DFT results

We ran PBEsol+SOC on nickel at the copper position in CuAu-ordered copper aluminum diselenide (space group P-4m2) (1 in 8) and found that its calculated widest gap near the Fermi level is 0.718 eV and its calculated gap between filled and empty levels is 0.000 eV. Measurements on undoped CuAlSe2 (chalcopyrite, I-42d) find a band gap of 2.71 eV.
We ran r²SCAN on palladium at the rhodium position in ytterbium rhodium silicide (YbRh2Si2) (space group I4/mmm) (1 in 10) (remark: doubtful) and found that its density of states within about 0.4 eV of the Fermi level is 2.136 states/eV per atom.
When O6ScSr2Zr (space group C2/m) is calculated with HSE06, the density of states within about 0.4 eV of the Fermi level is 0.661 states/eV per atom.
We ran r2SCAN+rVV10 on Ga20SnP15Sb6 (space group Cm) (remark: doubtful) and found that its largest spin moment on one atom is 0.040 μB.